Q: What does DFT (PBEsol) give for SrNi2Ga2 [I4/mmm]?
A: The elastic tensor component C33 is 85.22 GPa, the elastic tensor component C44 is 26.45 GPa, the VRH Poisson's ratio is 0.369, the polycrystalline P-wave velocity is 3.803 km s⁻¹, the transverse wave speed c_T in a polycrystalline solid is 1.733 km s⁻¹ and the Debye temperature (elastic) is 223.4 K.

Q: What does M06-SX give for C7H10NO5P [P-1, No. 2] (at a pressure of 2 GPa)?
A: The effective mass of electrons is 2.00 m_0.

Q: What does HSE06 hybrid DFT give for Au3Cu7 [C2/m, No. 12] (+1.2% [100] uniaxial strain)?
A: The mean density of states in a window of roughly ±0.2 eV centred on E_F is 0.221 states/eV per atom.

Task: estimate the r2SCAN meta-GGA result for CsLaOTe [R3m].
Answer: formation energy -2.1 eV per atom

Task: estimate the r2SCAN-L result for Pd5Bi [Cmme, No. 67] (+0.75% [100] uniaxial strain).
Answer: mean density of states in a window of roughly ±0.4 eV centred on E_F 0.757 states/eV per atom

Q: What does DFT (PBEsol) give for Pd2Sn3 [P6_3/mmc, No. 194]?
A: The bulk elastic modulus is 103 GPa.

Task: estimate the RPA@r2SCAN result for CaPbSeO6 [P312, No. 149].
Answer: formation energy -1.4 eV per atom

Task: estimate the HSE06 hybrid DFT result for Sn2GeSe6 [R-3, No. 148].
Answer: calculated minimum direct band gap 1.234 eV

Task: estimate the r2SCAN meta-GGA result for Ca2AuO2Cl [R-3m, No. 166].
Answer: average volume per atom 19 Å³/atom

Q: What does DFT-LDA give for BePbSn2As4 [I-4, No. 82]?
A: The mean density of states in a window of roughly ±0.2 eV centred on E_F is 0.507 states/eV per atom.

Q: What does HSE06 hybrid DFT give for ZnN6 [C2, No. 5] ((010) in-plane biaxial strain of +1.6%)?
A: The average volume per atom is 15 Å³/atom.

Task: estimate the HSE06 hybrid DFT result for MnSeTe [P3m1, No. 156].
Answer: mean density of states in a window of roughly ±0.2 eV centred on E_F 0.303 states/eV per atom, near-E_F spin polarization 67.75 % and highest spin magnetic moment among all atomic sites 3.936 μ_B

Task: estimate the r2SCAN meta-GGA result for HfSi3C4 [P-43m, No. 215] (Imm2-ordered, unlike-pair fraction 50%).
Answer: effective mass of electrons 0.38 m_0

Q: What does PBEsol+D3 give for montroydite (HgO) [Pnma]?
A: The calculated band gap E_g is 1.3 eV.
When it is measured, the band gap is 2.15 eV (300 K).

Q: What does r2SCAN+rVV10 give for Ca2TiSnO6 [Fm-3m, No. 225] (in the Pb2TiSnO6 lattice)?
A: The calculated band gap E_g is 3.5 eV.

Q: What does PBEsol+D3(BJ) give for C10H10O4S2 [P-1, No. 2] (at a pressure of 8 GPa)?
A: The calculated band gap E_g is 2.4 eV.